DFT results

## Cr3CuN [No. 115], at the lattice parameters of Cr3AgN
DFT-PBEsol results
average nearest-neighbor distance: 2.090 Å
⟨d_NN⟩ (Cu site, 12-fold coordination): 2.755 Å

## β-quartz SiO2, (10-10) biaxial strain, ε_∥ = +2.4%, ε_⊥ = 0
DFT-PBEsol results
average nearest-neighbor distance: 1.643 Å
minimum first-shell distance around Si: 1.642 Å
maximum distance from Si to its first-shell neighbors: 1.647 Å

## Mg2HgZnO4 [P4mm], +2.4% shear strain between [110] and [001]
DFT-PBE results
average nearest-neighbor distance: 2.069 Å
minimum first-shell distance around Mg: 2.009 Å
maximum distance from Mg to its first-shell neighbors: 2.147 Å

## MnSiN2 [No. 33], applied [100]–[001] shear of +1.5%
DFT-PBE results
average nearest-neighbor distance: 1.835 Å
minimum first-shell distance around Mn: 2.077 Å
maximum distance from Mn to its first-shell neighbors: 2.115 Å

## MoAlGe [No. 153], (0001) biaxial strain, ε_∥ = +2.4%, ε_⊥ = 0
DFT-PBEsol results
average nearest-neighbor distance: 2.632 Å
minimum first-shell distance around Ge: 2.631 Å
maximum distance from Ge to its first-shell neighbors: 2.850 Å

## PbTi3Ge4 [No. 38], at the lattice parameters of PbSi3Ge4
DFT-PBE results
average nearest-neighbor distance: 2.618 Å
⟨d_NN⟩ (Ti site, 4-fold coordination): 2.562 Å

## ScTaO4 [I41/a], +1.12% shear strain between [110] and [001]
DFT-r2SCAN results
average nearest-neighbor distance: 1.941 Å
minimum first-shell distance around O: 1.896 Å
maximum distance from O to its first-shell neighbors: 1.898 Å

## In4Ga2P3As3 [No. 8], applied [001]–[010] shear of +1.8%
DFT-r2SCAN results
average nearest-neighbor distance: 2.477 Å
minimum first-shell distance around Ga: 2.376 Å
maximum distance from Ga to its first-shell neighbors: 2.483 Å

## HfZrO4 [No. 11], applied [100]–[010] shear of +2.25%
DFT-PBE results
average nearest-neighbor distance: 2.066 Å
minimum first-shell distance around O: 2.055 Å
maximum distance from O to its first-shell neighbors: 2.084 Å

## InScSe2 [No. 140], at the lattice parameters of InGaSe2
DFT (LDA) results
average nearest-neighbor distance: 2.673 Å
⟨d_NN⟩ (Sc site, 4-fold coordination): 2.528 Å

## NiAsS3 [No. 12], at the lattice parameters of NiPS3
rev-vdW-DF2 results
average nearest-neighbor distance: 2.293 Å
⟨d_NN⟩ (As site, 4-fold coordination): 2.390 Å

## Mg3Cu3P4 [No. 215], at the lattice parameters of Mg3Cu3As4
DFT-PBE results
average nearest-neighbor distance: 2.525 Å
⟨d_NN⟩ (P site, 6-fold coordination): 2.566 Å

## ZrMo3Fe3Ge6 [No. 35], applied [010]–[100] shear of +1.2%
DFT-PBE results
remark: not the ground state
average nearest-neighbor distance: 2.606 Å
minimum first-shell distance around Ge: 2.551 Å
maximum distance from Ge to its first-shell neighbors: 2.892 Å

## RuNiAl2 [No. 123], applied [100]–[001] shear of +4.5%
DFT-PBEsol results
average nearest-neighbor distance: 2.492 Å
minimum first-shell distance around Ru: 2.511 Å
maximum distance from Ru to its first-shell neighbors: 2.972 Å

## SnMo2S4TeSe, freestanding sheet
DFT-PBEsol results
average nearest-neighbor distance: 2.466 Å
vertical distance between the top and bottom atoms: 3.760 Å
length of lattice vector a: 3.262 Å
b lattice parameter: 18.44 Å
⟨d_NN⟩ (Sn site, 4-fold coordination): 2.602 Å

## Sn2GeSeTe2 [No. 164], applied [0001]–[1-100] shear of +3.6%
DFT-PBE results
average nearest-neighbor distance: 2.979 Å
minimum first-shell distance around Te: 2.982 Å
maximum distance from Te to its first-shell neighbors: 3.204 Å

## Nb2TiVO8 [No. 12], applied [010]–[001] shear of +1.5%
DFT-PBE results
average nearest-neighbor distance: 2.001 Å
minimum first-shell distance around Nb: 2.005 Å
maximum distance from Nb to its first-shell neighbors: 2.029 Å

## NiPS3 [No. 12], applied [100]–[010] shear of +6.75%
PBE+D3(BJ) results
average nearest-neighbor distance: 2.103 Å
minimum first-shell distance around S: 2.025 Å
maximum distance from S to its first-shell neighbors: 2.049 Å

## RuCoNi2Si8 [No. 8], applied [100]–[010] shear of +1.8%
DFT-PBE results
average nearest-neighbor distance: 2.336 Å
minimum first-shell distance around Si: 2.313 Å
maximum distance from Si to its first-shell neighbors: 2.970 Å

## GeSiO4 [P21/c], +2.25% uniaxial strain along [001], other dimensions held
DFT-r2SCAN results
average nearest-neighbor distance: 1.794 Å
minimum first-shell distance around Ge: 1.878 Å
maximum distance from Ge to its first-shell neighbors: 1.905 Å

## CdHgBr4 [No. 115], (001) biaxial strain, ε_∥ = +2%, ε_⊥ = 0
PBE+D3(BJ) results
average nearest-neighbor distance: 2.661 Å
minimum first-shell distance around Hg: 2.677 Å
maximum distance from Hg to its first-shell neighbors: 2.677 Å

## WO3 [P4/nmm], -1.5% biaxial strain in the (100) plane, other dimensions held
DFT-PBEsol results
average nearest-neighbor distance: 1.829 Å
minimum first-shell distance around O: 1.772 Å
maximum distance from O to its first-shell neighbors: 1.887 Å

## Ni15Al4Ge [No. 123], applied [110]–[001] shear of +1.5%
DFT-PBEsol results
average nearest-neighbor distance: 2.474 Å
minimum first-shell distance around Al: 2.473 Å
maximum distance from Al to its first-shell neighbors: 2.511 Å

## Cd3S2Te [No. 156], (0001) biaxial strain, ε_∥ = -3%, ε_⊥ = 0
DFT (LDA) results
average nearest-neighbor distance: 2.499 Å
minimum first-shell distance around Te: 2.680 Å
maximum distance from Te to its first-shell neighbors: 2.721 Å

## WMoS2Te2 [No. 187], (10-10) biaxial strain, ε_∥ = +1.6%, ε_⊥ = 0
rev-vdW-DF2 results
average nearest-neighbor distance: 2.585 Å
minimum first-shell distance around Mo: 2.457 Å
maximum distance from Mo to its first-shell neighbors: 2.470 Å

## Ti2Te3S, freestanding sheet, in-plane strain: +1.5%, biaxial
DFT-PBEsol results
average nearest-neighbor distance: 2.582 Å
vertical distance between the top and bottom atoms: 3.760 Å
minimum first-shell distance around S: 2.385 Å
maximum distance from S to its first-shell neighbors: 2.397 Å

## Al2NCl, freestanding sheet, in-plane strain: +1.5%, biaxial
DFT-PBE results
average nearest-neighbor distance: 1.960 Å
vertical distance between the top and bottom atoms: 5.615 Å
minimum first-shell distance around N: 1.831 Å
maximum distance from N to its first-shell neighbors: 1.850 Å

## PTaO4 [No. 65], at the lattice parameters of AsTaO4
DFT-PBE results
average nearest-neighbor distance: 2.042 Å
⟨d_NN⟩ (P site, 6-fold coordination): 2.123 Å

## Mg2Zn5O7 [Cm], +2.4% biaxial strain in the (001) plane, other dimensions held
DFT-PBEsol results
average nearest-neighbor distance: 1.998 Å
minimum first-shell distance around O: 1.992 Å
maximum distance from O to its first-shell neighbors: 2.016 Å

## Si3Ge2C3 [No. 35], (001) biaxial strain, ε_∥ = +1.5%, ε_⊥ = 0
DFT-PBE results
average nearest-neighbor distance: 2.042 Å
minimum first-shell distance around C: 1.978 Å
maximum distance from C to its first-shell neighbors: 2.101 Å

## CoI2 [No. 123]
PBE+D3(BJ) results
remark: not the ground state
average nearest-neighbor distance: 2.581 Å
length of lattice vector a: 5.162 Å
⟨d_NN⟩ (Co site, 4-fold coordination): 2.581 Å

## W3Mo2 [C2/m], +1.6% biaxial strain in the (001) plane, other dimensions held
DFT-r2SCAN results
average nearest-neighbor distance: 2.761 Å
minimum first-shell distance around W: 2.761 Å
maximum distance from W to its first-shell neighbors: 2.781 Å